Calculated properties

Calculations on a C atom (in C4H10AlO; bonded to H, O and 2 C) of the adsorbed product of the step AlMe2(OiPr) → AlMe(OiPr)* + Me* on bare TiN(100) surface (surface concentration Γ = 0.86 nm⁻²) with r2SCAN on r2SCAN+rVV10 geometries (remark: the program warned about the relaxation's electronic state; the product may have lower forms) yield a net Bader charge of the carbon atom in the ground state of 0.60 e.
Calculations on the etch step *TaOF2 + *F → TaOF3(g) (the Ta is an adatom, and takes F from the terrace) on Ta(110) at a terrace loading of 7.3 F/nm² (1.23 nm² slab cell) with RPBE//r2SCAN+rVV10 (remark: not checked against measurements; the saddle may be that of another motion) yield an activation energy of 0.48 eV, a reverse reaction barrier with the products still adsorbed of -0.04 eV and an overall energy barrier, desorption included (largest energy rise from any state to any later state) of 1.55 eV.
With DFT-r2SCAN, we obtain for an O atom (bonded to 2 Ga and 1 Zn; 3.74 Å from the defect) at an O vacancy holding one H (charge +1; as H on metal; the missing O was bonded to 3 Ga; nearest metals Ga at 1.9 Å, Ga at 2.0 Å, Ga at 2.1 Å, Ga at 3.0 Å and Ga at 3.5 Å) in a-GaZnO (Ga:Zn = 5:1) (remark: not checked against measurements; a learned potential made the glass; without the cell's charged background, about 0.2 eV higher per unit of positive charge; with the core hole its sign may differ) an initial-state O 1s binding energy relative to the average for oxygen in the defect-free film of -0.35 eV and a defect-induced initial-state shift in the O 1s binding energy of the same atom of -0.08 eV.
Calculations on a complex of O-site F and Hf-site La (FO–LaHf) in ordered Hf0.5Zr0.5O2 (No. 7) (polar orthorhombic phase, Hf and Zr in alternate (001) planes, charge -1, spin 1/2, on the O site with 1 Hf and 2 Zr at a mean 2.11 Å, about C1 symmetry, nucleus: O with 2 Zr at 2.06 to 2.23 Å, 1 Hf at 2.15 Å and 1 La at 2.82 Å, 2.23 Å from the atom with the most spin) with DFT-HSE06 yield a p-projected spin magnetization within the atom's PAW sphere of 0.016 electrons.
Calculations on a Mo atom (in a molecule with no bond to the surface; bonded to 4 N) of intact adsorbed Mo(NtBu)2(NMe2)2 on α-cristobalite SiO2(101) with 2.4 OSiMe3 and 2.4 OH per nm² (coverage 0.61 per nm²) with r2SCAN+rVV10 (remark: one of several forms of this termination) yield a minimum Mo–N bond length of 1.76 angstrom, a longest Mo–N bond length of 1.97 angstrom and a vertical distance above the highest heavy atom of the adsorbate-free surface of 1.8 angstrom.
With DFT-r2SCAN, we obtain for B on Ga's site next to interstitial F in wurtzite GaN (P63mc) (charge 0, C1 but nearly Cs symmetry, local vibrational mode: the 4th highest of 7) (remark: may lie within the host's longitudinal optical band) a harmonic frequency ω of 760 cm⁻¹ and a harmonic LVM frequency for ¹⁰B instead of ¹¹B at the defect B site of 776 cm⁻¹.
With r2SCAN+rVV10//rev-vdW-DF2, we obtain for an adlayer of N(CH3)2 on Al-terminated NiAl(100) (1.0 nm² cell) (remark: not checked against measurements) an average formation energy ΔE_form per adsorbed species at 1.0 adsorbates/nm², with gaseous CH4, NH3 and H2 as references of 0.53 eV, an average formation energy ΔE_form per adsorbed species at 2.0 adsorbates/nm², with gaseous CH4, NH3 and H2 as references of 0.57 eV, an average formation energy ΔE_form per adsorbed species at 3.0 adsorbates/nm², with gaseous CH4, NH3 and H2 as references of 0.62 eV, an average formation energy ΔE_form per adsorbed species at 4.0 adsorbates/nm², with gaseous CH4, NH3 and H2 as references of 0.70 eV, an average formation energy ΔE_form per adsorbed species at 5.0 adsorbates/nm², with gaseous CH4, NH3 and H2 as references of 0.82 eV and an average formation energy ΔE_form per adsorbed species at 6.0 adsorbates/nm², with gaseous CH4, NH3 and H2 as references of 1.30 eV.
With HSE06-D3(BJ)//r2SCAN+rVV10, we obtain for the reaction O-H* + O-Ti(NMe2)3* → (O)2Ti(NMe2)2* + HNMe2 (later ligand exchange; following O-H* + Ti(NMe2)4 → O-Ti(NMe2)3* + HNMe2; the grafted Ti is bonded to one O of the surface) on Si(100)-2×1 surface with one OH and one H per dimer and all OH groups aligned on one side of the row (A_cell = 1.18 nm²) (remark: its k-points omit Γ, so the gap may be too wide; the saddle covers only part of the step) a calculated transition-state bandgap of the thin slab with surface states included of 1.92 eV.
With DFT-r2SCAN, we obtain for N interstitial at the Si core of the vacancy-type Frank partial in SiC (No. 186) (4H polytype, b = 1/4[0001], ξ along ⟨11-20⟩, faulted (0001) plane, lowest-energy core among those searched, 12.3 Å line length per defect) (remark: not checked against measurements) a Fermi level above the bulk VBM at which the defect at the core changes between charge states +1 and 0 of 0.97 eV, a Fermi level above the bulk VBM at which the defect at the core changes between charge states 0 and -1 of 1.62 eV, a (+3/+1) transition level above the bulk valence band maximum for the defect in bulk material of 0.35 eV, a (+1/0) transition level above the bulk valence band maximum for the defect in bulk material of 0.55 eV and a (0/-1) transition level above the bulk valence band maximum for the defect in bulk material of 1.71 eV.
With G0W0@ωB97X-D3(BJ)//ωB97X-D3(BJ), we obtain for gaseous Fe(CO) (name: carbonyliron) (remark: not checked against measurements; a ground state's spin is unsure) a binding energy of occupied level 7 counted down from the HOMO, degenerate levels counted once of 15.7 eV, a binding energy of occupied level 8 counted down from the HOMO, degenerate levels counted once of 16.1 eV, a binding energy of occupied level 9 counted down from the HOMO, degenerate levels counted once of 19.2 eV and a binding energy of occupied level 10 counted down from the HOMO, degenerate levels counted once of 35.1 eV.
Calculations on Ti_W in a-W39Si23N38 (site average) with PBEsol on r2SCAN geometries (remark: not checked against measurements; a learned potential made the glass; sites were chosen for an easy hop of the host's atom) yield a binding energy to a neighboring W vacancy (positive = attractive) of -0.24 eV, a migration barrier into a neighboring W vacancy of 0.96 eV and a Q − Q_self for the vacancy hop, with W as the self-diffusing atom (barrier difference less binding) of -0.23 eV.
With r2SCAN+rVV10, we obtain for an isolated slab with 6 metal-atom layers built from bulk P21/c HfO2 in the (-111) orientation (bare, doped with 1 N for O and 1 F for O per 44 Å² cell, dopants in the second cation layer) (remark: not checked against measurements) a mean change on doping in the bond vectors of cation layer 1, counted from the face near the dopants of 0.13 angstrom, a mean change on doping in the bond vectors of cation layer 2, counted from the face near the dopants of 0.13 angstrom, a mean change on doping in the bond vectors of cation layer 3, counted from the face near the dopants of 0.03 angstrom, a mean change on doping in the bond vectors of cation layer 4, counted from the face near the dopants of 0.01 angstrom, a mean change on doping in the bond vectors of cation layer 5, counted from the face near the dopants of 0.00 angstrom and a mean change on doping in the bond vectors of cation layer 6, counted from the face near the dopants of 0.00 angstrom.
With optB88-vdW//rev-vdW-DF2, we obtain for the reaction Rh(cod)(Cp)* → Rh(Cp)* + cod* on Rh(111) precovered with 5.1 H per nm² (1.57 nm² cell, cod: 1,5-cyclooctadiene) (remark: the same calculation in rev-vdW-DF2 missed its lab check on clean surfaces' barriers; DFT didn't follow the whole path; the clean surface's value is doubtful) a difference in gas-referenced transition-state energy between the covered and clean surfaces (covered − clean) of -0.03 eV.
With DD-RSH-CAM, we obtain for As-site Ir (IrAs) in monoclinic As2Te3 (4i Wyckoff site, 6 Te neighbours, mean distance 2.87 Å) (remark: a lower state may be missing; this method missed its lab check) an only thermodynamically stable charge state of 0.00 e.
Calculations on a C atom (bonded to 3 H and C) of intact adsorbed acetic acid on bare α-Al2O3(1-102) (coverage 0.82 per nm²) with HSE06 ΔSCF on r2SCAN+rVV10 geometries (remark: at best metastable, as a reacted form is lower) yield a BE(C 1s) relative to E_vac of the surface prior to adsorption (single-line experimental calibration) of 290.50 eV.
Calculations on W thermal ALD on W(110) with WOCl4 as the precursor and HCHO as the co-reactant (doses: 10 Pa for 2 s then 100 Pa for 10 s, with 5 s purges) with a mean-field microkinetic model on RPBE//rev-vdW-DF2 (worse than guessing on published processes) (remark: this model missed its lab check; saturation is unsure, as dense layers rebuild the surface; no growth of W, with solid C favoured; that may be false, as this functional puts deposition too far uphill) yield a net GPC (W, 200 °C) of 0.00 atoms/nm² and a net GPC (W, 300 °C) of 0.00 atoms/nm².
With HSE06 on r2SCAN geometries, we obtain for a Zn atom (bonded to 4 O; to 3 O without the defect; 2.72 Å from the defect) at an O vacancy holding two H (charge +2; as one H on metal and a hydroxyl; the missing O was bonded to 2 Ga and 1 Zn; nearest metals Ga at 1.7 Å, Zn at 2.1 Å, Ga at 2.9 Å, Ga at 3.1 Å and Zn at 3.3 Å) in a-InGaZnO (In:Ga:Zn = 1:2:1) (remark: such values missed their lab check; a learned potential made the glass; includes a lasting rearrangement of the glass) a ⁶⁷Zn C_Q of 36.6 MHz.
With DFT-r2SCAN, we obtain for Zn solute at the Σ5(310)[001] STGB in fcc Ir (1 solute atom per 0.94 nm²) (remark: only its sign was checked against measurements) a change in Griffith work of interfacial separation per solute atom (Rice-Wang, negative if embrittling), solute kept at the site where cleavage finds it of -0.42 eV and a change in work of separation per unit area (solute left in its as-cleaved position) of -0.07 J m-2.
With B2GP-PLYP-D3(BJ)//ωB97X-D3(BJ), we obtain for the gas-phase ion-pair formation e⁻ + P(NEtMe)2(OH) → P(NEtMe)2⁺ + OH⁻ + e⁻ (remark: not checked against measurements) a thermochemical threshold Eth(0 K) of 7.59 eV.
Calculations on an O atom (bonded to 2 Ga and 1 Zn; 3.53 Å from the defect) at interstitial H (charge -1; as a hydroxyl; nearest metals Zn at 2.3 Å, Ga at 2.4 Å, Zn at 2.9 Å, Ga at 2.9 Å and Ga at 3.1 Å) in a-GaZnO (Ga:Zn = 2:1) with LAK on r2SCAN geometries (remark: such values missed their lab check; a learned potential made the glass; metals trap two of the electrons; includes a lasting rearrangement of the glass) yield a ¹⁷O C_Q of 5.36 MHz.
Calculations on the reaction P=O + H2 → P(H)-OH of one molecule with one P=O bond in BPSG dielectric containing three boron and two phosphorus atoms per 14 silicon atoms (represented by Si28B6P4O75) (at a representative 1.45 Å P=O bond, attack at the P of the PO₄ unit with bonds of 1.45, 1.56, 1.56 and 1.58 Å, double-bond O linked to 1 P) with r2SCAN+rVV10 (remark: this method missed its lab check on reaction energies; the glass is a bond-switching model) yield a reaction free energy ΔG (T = 25 °C, p = 1 bar for each gas) of 1.34 eV, a reaction free energy ΔG (T = 400 °C, p = 1 bar for each gas) of 1.84 eV and a reaction free energy ΔG (T = 900 °C, p = 1 bar for each gas) of 2.52 eV.
Calculations on Hf0.5Zr0.5O2 in the polar orthorhombic Pca2_1 structure with Se substituted on 6.25% of the anion sites (at zero stress, single quasirandom Hf16Zr16O60Se4 supercell without domain walls, tensor axes: 1 long axis, 3 along P (P = 0 in fluorite)) with DFT-PBEsol (remark: not checked against measurements) yield a stiffness tensor element c11 of 311 GPa, a stiffness tensor element c22 of 287 GPa, a stiffness tensor element c33 of 301 GPa, a stiffness tensor element c23 of 128 GPa, a stiffness tensor element c13 of 107 GPa and a stiffness tensor element c12 of 162 GPa.
With HSE06 on r2SCAN geometries, we obtain for a Ga atom (neighbours O at 1.82, 1.84 and 1.85 Å; nearest metal In at 2.96 Å; 2.19 Å from the defect) at an O vacancy with one H 4.0 Å away (charge 0; as H on metal; the missing O was bonded to 2 In and 2 Ga; the metals nearest to the vacant site are In at 1.7 Å, Zn at 1.8 Å, Ga at 2.2 Å, Ga at 3.2 Å and Ga at 3.6 Å) in a-InGaZnO (In:Ga:Zn = 2:3:1) (remark: a learned potential made the glass; it may ionize in a larger cell; this form is never the stable one in HSE06) a s-projected atomic spin population (PAW sphere) of 0.034 electrons, a p-projected spin density integrated over the atomic PAW sphere of 0.056 electrons and a d-projected spin population within the atomic PAW sphere of 0.021 electrons.
Calculations on the reaction Co(acac)3* → Co(acac)2* + acac* on Co/Si-terminated CoSi2(110) (acac: acetylacetonate) with harmonic transition-state theory on r2SCAN+rVV10//rev-vdW-DF2 (remark: the same calculation in rev-vdW-DF2 missed its lab check on barriers; DFT didn't follow the whole path) yield a log₁₀ of the forward rate constant kf (s⁻¹) at 200 °C of 7.8, a log₁₀ of the forward rate constant kf (s⁻¹) at 300 °C of 8.9, a log₁₀ of the forward rate constant kf (s⁻¹) at 400 °C of 9.7, a lg(k_rev/s⁻¹) at 300 °C, site-normalised, unit coverages of -8.9 and a common logarithm of the reaction probability per molecule striking the surface from the gas at 300 °C of 0.0.